Calculated properties

## HfO2 [Pca21], Al on Hf's site next to interstitial H, charge -2, C1 symmetry, local vibrational mode: the 2nd highest of 3
r²SCAN results
share of the mode's kinetic energy (on the defect's H): 0.93
share of the mode's kinetic energy (on an O 2.27 Å from the defect's H): 0.02
share of the mode's kinetic energy (on an O 2.25 Å from the defect's H): 0.02

## tetragonal Hf$_{0.5}$Zr$_{0.5}$O$_{2}$:Ce (P42/nmc, Ce at 9.38% of cations), zero stress, one Zr$_{15}$Hf$_{14}$Ce$_{3}$O$_{64}$ special quasirandom structure (SQS)
HSE06 on r2SCAN+rVV10 geometries results
remark: not checked against measurements
highest filled level relative to the polar Pca21 phase's (aligned at the anions): -0.19 eV
lowest empty level relative to the polar Pca21 phase's (aligned at the anions): -0.02 eV

## wurtzite GaP, 180° domain wall, (10$\bar{1}$0) wall plane, zigzag polarity-inversion boundary (IDB*), +3% strain along both axes perpendicular to the polar axis
GGA-PBEsol results
remark: not checked against measurements; sensitive to the k-mesh
wall energy: 184.6 mJ/m²

## Ni substituting for W at the Σ9 (114)[1-10] symmetric tilt grain boundary in bcc W, GB coverage: 1 Ni/(0.21 nm²), loading: tension along the GB normal, T: 0 K, lateral lattice: fixed, bicrystal: 34 sites, min. width: 4.5 Å, GB spacing: 13 Å
r²SCAN results
remark: not checked against measurements; too small to tell from the scatter between runs
change in the ideal tensile strength from the clean boundary's: -8.4 %